Simulation summary

When tetragonal MnKF2Cl2 (P4/mmm, tetragonal) is calculated with r2SCAN, the magnetization M is 0.67 μB/atom. We ran rVV10 on monoclinic Nb2FeS6 (Cm, monoclinic) (-0.8% uniaxial strain along [010]) (remark: doubtful: two programs disagree under rVV10) and found that its hole effective mass (harmonic mean over directions) is 2.583 m₀. When orthorhombic Sn3BaS4 (Cmmm, orthorhombic) is calculated with r2SCAN, the formation energy per atom is -0.86 eV/atom. We ran r²SCAN+D3(BJ) on rhombohedral Bi2Se3 (R-3m, rhombohedral) (+1% uniaxial strain along [11-20]) and found that its E_strained − E_unstrained is 0.575 meV/atom and its axial stress under uniaxial loading (tensile positive) is 0.643 GPa.